DFT results

At the PBEsol ΔSCF on r²SCAN+rVV10 geometries level, a surface N atom (bonded to 3 Si, and to Ti of the adsorbate; 0.1 Å below the adsorbate-free surface's top heavy atom) beside intact adsorbed Ti(NMe2)4 on clean β-Si<sub>3</sub>N<sub>4</sub>(0001) slab (θ = 0.67 nm⁻²) (remark: its lab check passed, but had no case like this; the surface is metastable, as it has a lower form; at best metastable, as a reacted form is lower) shows a N 1s core-level binding energy (CLBE, from the surface's pre-adsorption vacuum level, aligned to one measured peak) of 403.41 eV and a ΔE<sub>B</sub>(N 1s) relative to the substrate line of 0.59 eV. At the r²SCAN ΔSCF on r²SCAN+rVV10 geometries level, an N atom (in C6H18N3Zr; bonded to 2 C and Zr) of the adsorbed product of the step Zr(NMe2)4 → Zr(NMe2)3* + NMe2* on bare, unpassivated (100) TiN (θ = 0.86 nm⁻²) (remark: its lab check passed, but had no case like this; the program warned about the relaxation's electronic state; the product may have lower forms; the hole is probably overscreened in this small cell) shows a N 1s core-level binding energy relative to E<sub>F</sub> (calibrated against one experimental peak) of 398.99 eV, a ΔE<sub>B</sub>(N 1s) relative to the substrate line of 1.77 eV and a final-state contribution to the N 1s core-level shift relative to the substrate peak of 1.28 eV.